{"formula": "dissociation of adsorbed SiH₃ into adsorbed SiH₂ and an adsorbed H atom on Si-terminated PtSi(011) (axes b < a < c)", "xc": "harmonic transition-state theory on r2SCAN+rVV10//rev-vdW-DF2", "remark": "the same calculation in rev-vdW-DF2 missed its lab check on barriers; the saddle has no imaginary mode on a rigid slab", "log10 of the forward rate constant in s⁻¹ (200 °C)": 4.1, "log10 of the forward rate constant in s⁻¹ (300 °C)": 5.4, "log10 of the forward rate constant in s⁻¹ (400 °C)": 6.3, "log10 of the backward rate constant in s⁻¹ (300 °C, per site at unit coverages)": 2.7}